Calculated properties

* Au₃Rb₂CsP₂ (R-3m): DFT (r2SCAN) lowest optical phonon at the zone centre (negative if imaginary) 39.03 cm⁻¹, mean electronic relative permittivity 6.487, long-wavelength refractive index (mean over directions) 2.547
* ZnCaLi₂Rb₂Se₄ (C222), shear strain of +1.12% between the [010] and [001] directions: GAM computed band gap 2.1 eV
* SnRh₂Ba (R-3m): DFT (PBEsol) density of states within about 0.2 eV of the Fermi level 0.721 states/eV per atom, mean Fermi velocity 4.089 10⁵ m/s, Drude plasma energy (mean over directions) 4.339 eV, Drude plasma energy (in the basal plane) 5.209 eV, Drude plasma energy (along c) 1.488 eV, resistivity times mean free path, ρλ (mean over directions) 13.61 10⁻¹⁶ Ω m²
* NiAu2Sn2 (P-6m2): DFT (r2SCAN) density of states within about 0.2 eV of the Fermi level 0.338 states/eV per atom
* ZnSiN₂ (R-3m): GLLB-SC mean electron mass 0.45 electron masses
* AuY₂LiO₂Te₂ (P-4m2), +2.4% axial strain in the [100] direction: GW (G0W0@HSE06) computed smallest direct gap 2.238 eV
* Mg₄RbP₂As (P4/mmm), +3.6% [100] uniaxial strain, lateral dimensions fixed: DFT-LDA computed band gap 1.0 eV
* AlAcF₆ (R-3m), under 8 GPa: r2SCAN+D3(BJ)-ATM+SOC computed band gap 9.1 eV
* BaCaPF (P4/nmm): hybrid DFT (HSE06) lowest optical phonon at the zone centre (negative if imaginary) 35.67 cm⁻¹
* ZrRb₂Cl₂I₄ (C2/m), (001)-plane biaxial strain: +1.5%: hybrid DFT (HSE06) computed band gap 3.0 eV
* InCoRuSc (F-43m): hybrid DFT (HSE06) (remark: without LO-TO splitting) top optical phonon 240 cm⁻¹
* RhTeS2 (C2/m), +0.8% biaxial strain in the (001) plane: DFT (r2SCAN) longest distance from Rh to its first shell of neighbours 2.385 Å, strain normal to the (001) plane -0.362 %
* RbLiWO4 (I-4), -3.6% uniaxial strain along [001], other dimensions held: DFT (PBEsol) (remark: without LO-TO splitting) top optical phonon 945 cm⁻¹
* InGe2 (C2/m): DFT (PBEsol) energy of formation 0.2 eV per atom
* Hg₄CdSe₃Te₂ (Imm2), (001)-plane biaxial strain: +1.6%: SOGGA computed band gap 0.0 eV
* Ga2AlN3 (Imm2), +2% biaxial strain in the (001) plane, other dimensions held: mBEEF energy relative to the unstrained cell 11.15 meV/atom, mean in-plane stress, positive in tension 8.923 GPa
* GaVO₃ (R-3): DFT (PBEsol) lowest optical phonon at the zone centre (negative if imaginary) 72.00 cm⁻¹
* YAuInAl4 (P4/mmm), on the lattice of YRhInAl4: r2SCAN+SOC computed band gap 0.0 eV
* SnGeSi₄ (I-4m2): DFT (PBEsol) bulk modulus 77 GPa
* GeTi₃O₈ (P2/m): DFT (PBEsol) volume 10 Å³ per atom
* Ac₂Cs₂Se₃S (Pm): DFT (r2SCAN) static permittivity 11
* Zn₆SeTe₅ (P3m1): DFT (PBEsol) energy of formation -0.4 eV per atom
* Be₃HgS₃Se (R3m): PET-OMAD-S (machine-learned potential) (remark: without LO-TO splitting) top optical phonon 638 cm⁻¹
* FeCo2PdN (P4/mmm), +2.25% shear strain between [110] and [001]: DFT (PBEsol) net moment 1.2 μB per atom